Simulation summary

1. F-saturated diamond(111) with every topmost C atom capped by one F, etch step (*C)3CF + HF(g) → (*C)2CF2 + *CH (HF breaking the C-C back bond), A_cell = 0.88 nm²: r²SCAN+rVV10 C-F distance at the transition state (a bond that the reaction forms) 1.91 Å, C-H distance at the transition state (a bond that the reaction forms) 1.16 Å, fluorine–hydrogen separation in the transition state for the bond that breaks 1.45 Å, TS bond distance of the C–C bond cleaved in the reaction 2.26 Å, lower bound on the imaginary frequency of the transition state 749 1/cm